Compound; Space group; System; Functional; Electron ⟨v⟩ over the first 50 nm travelled at F = 100 kV/cm [10⁷ cm/s]; MC-simulated electron mobility μ_n along the applied field [cm²/Vs]
SrZnO2; Pnma; bands: hse06, direction: fastest, kelvin: 300, field: 100, length: 50; ensemble Monte Carlo (on r2SCAN's valleys corrected by HSE06); 0.85; 140